Calculations on the recoil ejection of Mo from the surface of monolayer of MoS2 with S replaced by Cl at 2.9 per nm² (kick along the outward normal to the Mo atom, which has 4 Mo-S and 2 Mo-Cl bonds to the surface and lies 1.90 Å below the highest atom, 1.40 nm² cell at 0 K) with r2SCAN molecular dynamics (remark: not checked against measurements) yield a kinetic energy left in the outward centre-of-mass motion of MoCl2S once free of the surface, estimated for a recoil of 12.14 eV of 0.92 eV and a kinetic energy left in the outward centre-of-mass motion of MoCl2S once free of the surface, estimated for a recoil of 12.81 eV of 0.51 eV.